When C on As's site next to a vacancy of As in zinc-blende AlAs (F-43m) (charge 0, Cs symmetry, local vibrational mode: the 5th highest of 11 found about its light atoms, mostly of atoms other than the defect's C, in a phonon gap) is calculated with DFT (r2SCAN) (remark: its lab check passed, but had no case like this; the defect has a further local mode, which wasn't calculated), the harm. freq. is 306 cm-1. We ran transition-state theory on RPBE with r2SCAN+rVV10's prefactor on isolated Fe(ads) at step B (triangular microfacet) of Ir(111) (remark: the same calculation in r2SCAN+rVV10 missed its lab check on barriers) and found that its step-edge diffusion hop rate per path along the lower side of the step at 25 °C is 4200 s⁻¹, its step-edge diffusion hop rate per path along the lower side of the step at 100 °C is 250000 s⁻¹, its step-edge diffusion hop rate per path along the lower side of the step at 250 °C is 2.6e+07 s⁻¹ and its step-edge diffusion hop rate per path along the lower side of the step at 400 °C is 3.4e+08 s⁻¹. We ran hybrid DFT (HSE06) on Zr incorporated on the Hf sublattice complexed with Nb incorporated on the Hf sublattice in monoclinic HfO2 (P21/c) (charge 0, spin 1/2, about C1 symmetry, nucleus: Zr with 7 O at 2.04 to 2.27 Å, part of the defect, 3.92 Å from the atom with the most spin) (remark: hardly checked against measurements for such a metal; the isotropic part is numerically unsure by about 3 MHz; the isotropic part lacks core polarization) and found that its isotropic hyperfine parameter a for zirconium-91 is -1.07 MHz. When isolated Cu(ads) at step B (triangular microfacet) of Ti(0001) is calculated with r2SCAN+rVV10 (remark: this method missed its lab check on metal adatoms), the ΔE_ads at the bottom of the step, from the free atom (negative for exothermic adsorption) is -4.188 eV. When an O atom (bonded to 1 Ga and 3 Zn; 2.83 Å from the defect) at an O vacancy holding two H (charge 0; as two H on metals; the missing O was bonded to 1 Ga and 3 Zn; nearest metals Ga at 1.6 Å, Zn at 2.1 Å, Zn at 2.2 Å, Zn at 3.0 Å and Zn at 3.5 Å) in amorphous Ga-Zn oxide (Ga:Zn = 1:5) is calculated with DFT (r2SCAN) (remark: such values missed their lab check; a learned potential made the glass; includes a lasting rearrangement of the glass), the ¹⁷O quadrupole coupling C_Q (eQV_zz/h) is 3.25 MHz and the electric-field-gradient (EFG) asymmetry η is 0.34. When the reaction of aqueous Ge(OH)4 with C6H6O to form Ge(C6H5O)(OH)3(H2O) (ligand, in any protonation state: phenolate) is calculated with DLPNO-CCSD(T)/CBS//B3LYP-D4 plus ωB97M-V/SMD solvation with no outer waters (remark: not checked against measurements, and ωB97M-V/SMD's mean absolute error on binding constants is 9.3 log units), the log K at 25 °C is -8.1. When a parallel GaTe bilayer (GaSe prototype) translating from AbbA BccB to AbbA CaaC stacking (site order: bottom to top, uppercase = anion) is calculated with DFT (LDA) (remark: not checked against measurements; the LDA lacks long-range dispersion), the interlayer cohesive energy is 9.96 meV/Å². When an O atom (bonded to 1 In, 1 Ga and 2 Zn at 1.88 to 2.41 Å) in amorphous InGaZnO_x (In/Ga/Zn molar ratio 2/1/3) (defect-free quenched configuration #6) is calculated with HSE06 on r2SCAN geometries (remark: such values missed their lab check; a learned potential made the glass), the ¹⁷O quadrupole coupling C_Q (eQV_zz/h) is -2.73 MHz. We ran harmonic transition-state theory on r2SCAN+rVV10//rev-vdW-DF2 on the reaction HfHCpCl* → HfCpCl* + H* on Hf/N-terminated HfN(100) (remark: the same calculation in rev-vdW-DF2 missed its lab check on barriers) and found that its log₁₀ of the forward rate constant k_f (s⁻¹) at 200 °C is 3.2, its log₁₀ of the forward rate constant k_f (s⁻¹) at 300 °C is 4.9, its log₁₀ of the forward rate constant k_f (s⁻¹) at 400 °C is 6.2 and its 300 °C reverse rate constant per site at unit coverages, log10(k/s⁻¹) is 9.0. We ran DD-PBE0 on HSE06 geometries on antisite Si on the N sublattice complexed with Hf incorporated on the Si sublattice in β-Si3N4 (P63/m) (charge -2, spin 1/2, on the N site with 3 Si at a mean 1.74 Å, about C1 symmetry, nucleus: Si with 4 N at 1.70 to 1.75 Å, 5.11 Å from the atom with the most spin) and found that its spin-up minus spin-down electron count in the atom's Voronoi cell is 0.010 electrons. We ran RPBE on rescaled r2SCAN geometries on mode I cleavage on (100) in CuPd (Pm-3m) (fracture surfaces ending in Cu and Pd layers respectively, originally 1.49 Å apart) (remark: not checked against measurements) and found that its work of cleavage into two relaxed (1×1) surfaces is 2.76 J m-2, its rigid W_sep (both faces together, unrelaxed) is 2.78 J m-2 and its rigid-block cohesive strength estimated at the separation of maximum traction in r2SCAN is 18.4 GPa. We ran r2SCAN ΔSCF on r2SCAN+rVV10 geometries on a Cl atom (in ClF, which has no bond to the surface; bonded to F; accepting 2 H bonds from N) of reacted ClF3 (split into ClF2 (with no bond to the surface) and F (on H)) on AlN(0001) slab with a mixed top termination of 75% Al–NH2 and 25% Al–NH3 (adsorption density 1.00 nm⁻²) (remark: not checked against measurements; the slab has an unscreened polarization field; other products may be lower; less sure, as electrons probably drifted into a level that the hole pulls down) and found that its ΔBE(Cl 2p3/2) vs. gas-phase ClF3 (reference Cl bonded to 3 F) is -8.45 eV and its final-state term of ΔBE(Cl 2p3/2) vs. gas-phase ClF3 (reference Cl bonded to 3 F) is -1.72 eV. We ran hybrid DFT (HSE06) on an O atom (bonded to 1 O at 1.45 Å and 2 Hf at 2.23 to 2.31 Å; 2.8 Å from the defect's centre; 1.6 Å into the monoclinic HfO2 from the interface) at an O vacancy with 2 Al in place of 2 Hf beside it (charge +2; 1.2 Å into the monoclinic HfO2 from the interface) in a stack of (001)-oriented monoclinic HfO2 on amorphous SiO2 (remark: one small model of the interface; atoms move off their sites) and found that its ground-state IAO charge of O is -0.42 e. When a parallel heterobilayer of MgCl2 on ZrS2 with AbC AbC stacking (anion positions in capital letters, lowest plane first, strained to remove the lattice mismatch) is calculated with HSE06-D3(BJ) on r2SCAN+rVV10 geometries (remark: not checked against measurements), the electrostatic potential difference (vacuum above minus vacuum below) is 68.9 mV. We ran LAK on r2SCAN geometries on a Zn atom (bonded to 5 O; to 4 O without the defect; 2.90 Å from the defect) at interstitial H (charge -1; as a hydroxyl; nearest metals In at 2.6 Å, Zn at 2.7 Å, In at 2.7 Å, Zn at 2.9 Å and Zn at 2.9 Å) in amorphous In-Zn oxide (In:Zn = 1:3) (remark: such values missed their lab check; a learned potential made the glass; it may ionize in a larger cell; metals trap two of the electrons, and in HSE06 such forms are almost never as stable as charge +1; includes a lasting rearrangement of the glass; the sign means little, as η is near 1) and found that its C_Q(⁶⁷Zn) is 27.7 MHz. We ran rev-vdW-DF2 on the band of the bend of OH bonded to two Al (the highest in wavenumber of 4 such; 4 modes per cell) at the reacting site after the step O-H* + MoF6 → O-MoF5* + HF on hydroxylated α-Al2O3(0001), with 15.3 bridging OH per nm² (1.4 nm² cell) (remark: such values missed their lab check in r2SCAN+rVV10; the product may have lower forms) and found that its intensity-weighted harmonic frequency ΣI_iω_i/ΣI_i is 947 cm-1. We ran DFT (PBEsol) on randomly located silicon vacancy defects (V_Si) in Co2Si (Pnma) (3.1 per 100 lattice sites, i.e. 9% of the Si sublattice, ferromagnetic initialization) and found that its root-mean-square displacement of atoms from their ideal lattice positions is 0.07 Å and its largest eigenvalue of the strain tensor relative to the volume-matched perfect crystal, in any cell, accurate to within 2 points is 0.7 %. When Zr incorporated on the Ta sublattice in TaN (P-62m) (lowest-energy inequivalent site, rich limits bounded by the elemental phases or spontaneous vacancy formation, competing compounds not considered) is calculated with PBEsol on r2SCAN geometries (remark: not checked against measurements; may not be converged with the cell's size), the Zr impurity formation energy in the Ta-rich limit, referenced to bulk Zr is -1.37 eV and the Zr impurity formation energy in the N-rich limit, referenced to bulk Zr is -4.06 eV. We ran DFT (r2SCAN) on Ag on C's site in Ta2AlC (P63/mmc) (remark: not checked against measurements) and found that its solution energy of Ag relative to bulk Ag and diamond is 8.92 eV. When the reaction Al(CH3)2Cl* → Al(CH3)Cl* + CH3* on Al/Ni-terminated NiAl(110) precovered with 7.5 Cl per nm² (0.94 nm² cell) is calculated with harmonic transition-state theory on RPBE//rev-vdW-DF2 (remark: the layer rearranges into a higher form than its reference, and a lower one may exist; an adsorbed state may be short-lived; only an estimate, as no saddle converged; may be too fast, as any rise to the separated fragments isn't counted; the reactant is unbound in this method, so this means little), the log₁₀ of the forward rate constant k_f (s⁻¹) at 200 °C is 3.3, the log₁₀ of the forward rate constant k_f (s⁻¹) at 300 °C is 4.8 and the log₁₀ of the forward rate constant k_f (s⁻¹) at 400 °C is 5.9. We ran HSE06 ΔSCF on r2SCAN geometries on the metal atom (of those within 4 Å) whose 1s level changes most at an O vacancy (charge +2) in amorphous oxide of In and Zn in the atomic ratio 1:5 (remark: not checked against measurements; a learned potential made the glass; without the cell's charged background, about 0.2 eV higher per unit of positive charge; some sites aren't minima in HSE06; some sites include a lasting rearrangement of the glass) and found that its mean shift in Zn 2p core-electron binding energy (ΔCEBE) across 24 sites where the atom is zinc, measured from that element's average in the defect-free film is 0.68 eV, its minimum Zn 2p core-level shift (CLS) across 24 Zn sites, referenced to the mean Zn binding energy in the defect-free film is -0.07 eV, its highest zinc 2p binding-energy shift among the 24 sites occupied by zinc, with that element's mean in the defect-free film taken as zero is 1.21 eV, its mean Zn 2p core-level binding-energy shift over the 16 sites bonded to 3 O (relative to the Zn mean in the defect-free film) is 0.86 eV and its mean Zn 2p core-level binding-energy shift over the 8 sites bonded to 4 O (relative to the Zn mean in the defect-free film) is 0.32 eV. We ran HSE06 on r2SCAN geometries on the 48 Ga atoms in amorphous oxide of In and Ga in the atomic ratio 1:2 (defect-free quenched configuration #8) (remark: such values missed their lab check; a learned potential made the glass) and found that its mean absolute ⁷¹Ga quadrupolar coupling constant C_Q over all sites is 17.5 MHz, its site-averaged magnitude of the ⁷¹Ga NMR quadrupolar coupling C_Q (31 sites with 4 O in the first coordination shell) is 16.8 MHz and its site-averaged magnitude of the ⁷¹Ga NMR quadrupolar coupling C_Q (15 sites with 5 O in the first coordination shell) is 19.5 MHz. When an interstitial Fe atom in diamond-cubic Ge (at the measured lattice, charge +1, spin 3/2, about C3v symmetry, nucleus: Ge with 4 Ge at 2.44 to 2.45 Å, 4.75 Å from the atom with the most spin, mean of 3 alike) is calculated with r2SCAN on HSE06 geometries, the spin-up minus spin-down electron count in the atom's Voronoi cell is 0.007 electrons. We ran LAK on r2SCAN geometries on an In atom (bonded to 6 O; 3.59 Å from the defect) at an O vacancy (charge 0; the missing O was bonded to 1 In, 2 Ga and 1 Zn; nearest metals Ga at 1.8 Å, In at 1.8 Å, Zn at 2.5 Å, Ga at 2.5 Å and Ga at 3.5 Å) in amorphous InGaZnO_x (In/Ga/Zn molar ratio 3/2/1) (remark: such values missed their lab check, which had only other elements; a learned potential made the glass) and found that its ¹¹⁵In C_Q is 137 MHz. We ran r2SCAN+rVV10 on Sc,W-codoped polar orthorhombic ZrO2 (Pca2₁) with 12.5% Sc and 6.25% W on the cation sites (stress-free, Zr26Sc4W2O64 SQS supercell, one configuration) and found that its mean q_B(Sc) is 2.14 e, its mean q_B(Zr) is 2.69 e, its mean q_B(W) is 3.12 e and its mean q_B(O) is -1.32 e. We ran r2SCAN on r2SCAN+rVV10 geometries on a Cl atom (bonded to Ga; one of 5 alike) of intact adsorbed Ga2Cl6 on α-cristobalite SiO2(101) with 4.9 single silanols per nm² (coverage 0.61 per nm²) (remark: partly dissociated, with a bond stretched by over 18%) and found that its Bader atomic charge q(Cl) in the electronic ground state is -0.53 e, its q_Bader(Cl) with the core hole (hole charge included) is 0.16 e, its core-hole-induced increase in the adsorbate's Bader electron count (overestimates CT) is 0.08 and its CLS_max − CLS_min for Cl 2p3/2 over like atoms (initial state) is 0.39 eV. We ran r2SCAN on HSE06 geometries on F on O's site next to P on Si's site in ZrSiO4 (I41/amd) (charge -1, spin 1/2, about C1 symmetry, nucleus: Zr with 7 O at 2.14 to 2.33 Å and 1 F at 2.18 Å, with the most spin) (remark: hardly checked against measurements for such a metal; this charge is never the stable one; much of the isotropic part may be the PAW potential's error; the isotropic part is numerically unsure by about 3 MHz; the orbital term is left out, and may be large; the isotropic part lacks core polarization; in a test radical the isotropic part was over 25% off the all-electron value) and found that its isotropic hyperfine parameter a for zirconium-91 is 59.8 MHz. When the reaction Si-CH3 + H2S → Si-SH + CH4 of one molecule with one Si-CH3 bond in organosilicate glass (SiCOH) with one methyl group to three Si (modelled as Si30C10O55H30) (at one 1.84 Å bond picked for a low transition state, with the attacked Si bonded to 3 O and 1 C, and the leaving C to 3 H and 1 Si at angles of 109°, 111° and 112° to the bond) is calculated with PBE0-D3(BJ) on r2SCAN+rVV10 geometries (remark: not checked against measurements; the glass is a bond-switching model), the energy of the pre-reaction complex relative to the gas-phase molecule and the bare glass is -0.48 eV. We ran DFT (LDA) on polar Pca2₁ Hf0.5Zr0.5O2 containing Er on 6.25% of cation sites together with compensating O-site vacancies on 1.56% of O sites (Hf15Zr15Er2O63 SQS supercell, one configuration, matched to the polar phase's (111) plane at +2% biaxial strain, own lowest-energy orientation) (remark: not checked against measurements) and found that its energy relative to the polar o-phase (Pca2_1) film is 0.0 meV per formula unit. We ran harmonic transition-state theory on r2SCAN+rVV10//rev-vdW-DF2 on the reaction Co(tmeda)* → Co(CH3N(CH3)CH2CHN(CH3)CH3)* + H* on Co/Si-terminated CoSi2(110) (tmeda: tetramethylethylenediamine) (remark: the same calculation in rev-vdW-DF2 missed its lab check on barriers) and found that its log₁₀ of the forward rate constant k_f (s⁻¹) at 200 °C is 7.2, its log₁₀ of the forward rate constant k_f (s⁻¹) at 300 °C is 8.4, its log₁₀ of the forward rate constant k_f (s⁻¹) at 400 °C is 9.3 and its 300 °C reverse rate constant per site at unit coverages, log10(k/s⁻¹) is 3.7. We ran hybrid DFT (HSE06) on Cl on O's site next to Si on Zr's site in monoclinic ZrO2 (P21/c) (charge 0, spin 1/2, on the O site with 3 Zr at a mean 2.09 Å, about C1 symmetry, nucleus: Zr with 6 O at 2.11 to 2.30 Å and 1 Cl at 2.54 Å, with the most spin) (remark: hardly checked against measurements for such a metal; this charge is never the stable one; the orbital term is left out, and may be large; the isotropic part lacks core polarization) and found that its Zr-91 spin-dipolar hyperfine constant A_dip (A∥ = A_iso + 2A_dip) is -11.0 MHz. We ran HISS on C_i near SiO2/4H-SiC on the polar (0001) and (0001̄) faces (model 3) (0.6 Å into the amorphous SiO2 from interface 2, the C face, (000-1), of 4H-SiC against SiO2, bonded to 1 C + 1 O at charge +2, bonded to 1 C + 1 H + 2 Si at charge -2, Fermi level at the VBM of 4H-SiC, against graphite) (remark: one site in one model; the defect moves or rebonds away from this site; not checked against measurements) and found that its formation energy (q = -2) is 9.85 eV.